Simulation summary

Si-site C (C_Si) in α-N4Si3 (6c Wyckoff site, 4 N neighbors, mean distance 1.74 Å) was studied in r²SCAN, where its Bader charge of the C atom (defect charge 0) equals 1.17 e, its Bader charge of the C atom (defect charge -1) equals 1.10 e and its Bader charge of the C atom (defect charge -2) equals 0.40 e.

Within r²SCAN, C on Al's site in α-Al2O3 (R-3c) (remark: this charge state isn't settled) is found to have a Bader charge of the C atom (defect charge +1) of 2.35 e, a Bader charge of the C atom (defect charge 0) of 1.63 e, a Bader charge of the C atom (defect charge -1) of 1.06 e, a Bader charge of the C atom (defect charge -2) of 0.08 e, a Bader charge of the C atom (defect charge -4) of -1.13 e and a Bader charge of the C atom (defect charge -5) of -1.85 e.